{"compound": "In2AlNAs2", "space_group": "P3m1", "method": "rev-vdW-DF2", "formation energy per atom [eV/atom]": -0.2}
{"compound": "trigonal Ag1 In3 La2", "space_group": "P3m1", "method": "PBEsol+SOC", "remark": "doubtful: it includes the strain energy of another functional's geometry", "formation energy per atom [eV/atom]": -0.5}
{"compound": "NaAsS2", "space_group": "R-3m", "method": "optB88-vdW", "remark": "doubtful: it includes the strain energy of another functional's geometry", "formation energy per atom [eV/atom]": -0.7}
{"compound": "Al2BP2As", "space_group": "I-4m2", "method": "r²SCAN", "formation energy per atom [eV/atom]": -0.4}